DFT results

[PBE] AuInSeTe [R3m]: heat of formation = -0.26 eV per atom
[PBE] GeSi3 [Pm]: theoretical max. energy gap near E_F = 0.571 eV, theoretical E_LUMO − E_HOMO = 0.571 eV
[HSE03] Mo4SSe7 [Cm], neutral molybdenum-site vacancy (site 3 of 4), supercell size: 24 atoms (remark: doubtful: the step to a band edge, which was taken from another method's bands, may not hold here): theoretical E_LUMO − E_HOMO = 0.000 eV
[BLYP] Li2BiNbO6 [R-3], (11-20) surface, 10.5 Å thick (remark: doubtful: it includes the strain energy of another functional's geometry): γ_surf = 0.75 J/m2
[LDA] WSnSe4 [P-6m2], chromium substituting for tungsten, 1/4 substitution (remark: doubtful): DOS near E_F (about ±0.4 eV) = 0.377 states/eV per atom
[PET-OMAD-S (machine-learned potential)] Pd4Te5Se3 [R3]: aggregate shear-wave velocity V_S = 1.715 km/s, θ_D from elastic constants = 205.1 K
[PBEsol] In2Ga2AlAs5 [Cm], (010) surface, 6.2 Å film: γ_surf = 0.68 J/m2
[rVV10] Sn2Pt2S3Se5 [Pm]: cell length a = 5.677 angstrom, b = 3.803 angstrom, c-axis lattice parameter = 13.10 angstrom, calculated density = 6.570 g cm⁻³, avg. NN distance r_NN = 2.551 angstrom, lattice parameter β (conventional cell) = 91.11 deg
[PBE] InGaPAs [Cm], (010) surface, 6.2 Å film: avg. NN distance r_NN = 2.461 angstrom, vertical distance between the film's topmost and bottommost nuclei = 4.831 angstrom, shortest interatomic contact = 2.350 angstrom
[PW91] WMoSi2 [P-3m1]: DOS near E_F (about ±0.2 eV) = 0.471 states/eV per atom, Fermi-surface average of v_F = 3.313 10⁵ m/s
[PBE] diamond cubic Si [Fd-3m], neutral Si interstitial, 32-atom cell: theoretical max. energy gap near E_F = 0.537 eV, theoretical E_LUMO − E_HOMO = 0.000 eV [observed: undoped Si (cubic, Fd-3m): band gap 1.12 eV (298 K)]
[PBE] SnSi5 [Imm2], (010) surface, 5.9 Å film, hydrogen-capped: CBM depth below vacuum = 3.22 eV
[PBEsol] GaAlPSb [R3m]: cell length a = 4.088 angstrom, c-axis lattice parameter = 20.15 angstrom
[r²SCAN+D3(BJ)] BiSbTe3 [P21/m], ultrathin sheet, 2-layer: avg. NN distance r_NN = 3.016 angstrom, out-of-plane distance between the outermost atoms = 17.92 angstrom, avg. interlayer spacing = 10.46 angstrom
[PET-MAD-S 1.6 (machine-learned potential)] Sb2TaNbS8, ultrathin sheet (remark: doubtful: the cell and its end members may not have kept one structure): alloy formation energy referenced to the corresponding SbNbS4 and SbTaS4 sheets = -0.762 meV per atom
[PBEsol] CaHfTe3 [Pnma]: volume = 29.7 Å³ per atom